Simulation summary

Calculations on trigonal Fe3B7O13Cl boracite with B1WC yield a calculated E_LUMO − E_HOMO of 3.110 eV and a max. atomic spin moment ms of 3.666 Bohr magnetons.
Calculations on InSbTe2 (R-3m) with DFT-LDA yield a calculated E_LUMO − E_HOMO of 0.000 eV.